Simulation summary

- Ge in Fd-3m, in tension along [110], other stresses relaxed: DFT-r2SCAN smallest Christoffel matrix eigenvalue ρv² over all directions at 17.5% tensile strain 8.1 GPa
- amorphous In-Ga oxide (In:Ga = 1:1), O atom (bonded to 1 In and 3 Ga; 2.99 Å from the defect) at interstitial H (charge +1; as a hydroxyl; nearest metals Ga at 2.4 Å, In at 2.6 Å, In at 2.6 Å, In at 2.9 Å and In at 3.2 Å): HSE06 on r2SCAN geometries (remark: such values missed their lab check; a learned potential made the glass) ¹⁷O QCC (C_Q) -2.24 MHz
- Mo in Im3̄m, cubic, hop of a single Nb impurity into an adjacent Mo vacancy, jump distance 2.73 Å, fractional displacement (0.5, 0.5, 0.5): DFT-PBEsol (remark: not checked against measurements) activation barrier for the jump 1.16 eV
- alpha-cristobalite SiO₂ (101) surface carrying 4.9 × 10¹⁴ single silanols/cm², band of the twist of CH2 bonded to C and Si (mixed with the rock of CH3 bonded to C; the higher in wavenumber of 2 such; one mode per cell) at the reacting site after the step O-H* + Si(nPr)(OMe)3 → O-Si(nPr)(OMe)2* + MeOH, A_cell = 1.6 nm²: rev-vdW-DF2 (remark: not checked against measurements; the product may have lower forms) per-cell infrared absorption intensity for light polarized normal to the surface 0.0 km/mol
- freestanding HfO₂ membrane with (112) faces and 8 cation layers, derived from the tetragonal P42/nmc polymorph, Miller indices referred to a 3.6 × 3.6 × 5.2 Å cell, 2 H₂O adsorbed per 36 Å² surface cell on each side: r2SCAN on r2SCAN+rVV10 geometries (remark: not checked against measurements; it may have no barrier to the lower form; only metastable) relative energy (references: bulk monoclinic P21/c and free H₂O, 0 K) 216.2 meV per cation
- amorphous Al₂O₃ with 7.2×10¹⁴ OH/cm², reaction O-H* + MoCp2H2 → O-MoH2(C5H5)* + CpH (MoCp2H2 = bis(cyclopentadienyl)dihydridomolybdenum) at a full inhibitor layer of acetic acid (bound by AcOH + OH* → C2H3O2* + H2O; 5.4 per nm²), less one molecule per cell,, 1.11 nm² slab cell, gas phase at 10 Pa: transition-state theory on r2SCAN+rVV10 (remark: not checked against measurements; a higher saddle may lie on the way; an unconfirmed saddle; one patch of a glass that a learned potential made; the reference layer relaxed to a lower form; the separated products may be too high; the slab has a lower form; with estimated vibrations) lg(r_net / s⁻¹) per site, competing pathways excluded, T = 150 °C -38.1, lg(r_net / s⁻¹) per site, competing pathways excluded, T = 250 °C -31.0, lg(r_net / s⁻¹) per site, competing pathways excluded, T = 350 °C -26.1
- CCHC(C)CHCHCC on Ru(0001) with 2.0 preadsorbed CN per nm², lateral cell area: 1.02 nm²: rev-vdW-DF2 Bader charge on the adsorbate (net) -1.44 e, ΔΦ (after minus before adsorption) -0.75 eV, highest harmonic vibrational frequency of the adsorbate 3100 cm^-1
- Si(100)-(2×1) with H-Si-Si-H surface dimers (one H per dimer atom), reaction TiBr4 → TiBr3* + Br* (opening one of the surface's Si-Si bonds), 1.18 nm² slab cell, gas phase at 10 Pa: transition-state theory on rev-vdW-DF2//r2SCAN+rVV10 (remark: this method missed its lab check on sticking probabilities; the product can fall back, so it assumes a further step that takes 1 s; with estimated vibrations) lg(r_net / s⁻¹) per site, competing pathways excluded, T = 150 °C -20.0, lg(r_net / s⁻¹) per site, competing pathways excluded, T = 250 °C -18.8, lg(r_net / s⁻¹) per site, competing pathways excluded, T = 350 °C -18.0, lg(r_net / s⁻¹) per site, competing pathways excluded, T = 450 °C -17.4